HfMgTi2As2 in I4mm | SevenNet-0 (machine-learned potential) | cell volume per atom: 17.2 A^3/atom
TiNi4Al5 in P4/mmm, +2% biaxial strain in the (001) plane | SevenNet-0 (machine-learned potential) | cell volume per atom: 13.0 A^3/atom
In3Al2P3As2 in R3m | GFN1-xTB (tight binding) | cell volume per atom: 24.5 A^3/atom
TiMoAs2 in Pmc2_1, +1% uniaxial strain along [001] | r2SCAN | cell volume per atom: 16.8 A^3/atom